{"compound": "H3NbSe6Ta2", "space_group": "Cm", "method": "r²SCAN+rVV10", "remark": "doubtful: it includes the strain energy of another functional's geometry", "E_mix (ref. TaSe2H and NbSe2H, both R3m) [meV/atom]": -0.634}